We ran rev-vdW-DF2 on NH2/F-terminated TiN(111), the F filling every site of the would-be next N layer (coverage 1.08 per nm², intact) (remark: an idealized termination; a bond of the surface opens) and found that its min. d(N–Ti), adsorbate N to surface Ti is 2.16 Å.